LuRbO₂ (P6₃/mmc) by r2SCANh -> energy of formation -2.96 eV per atom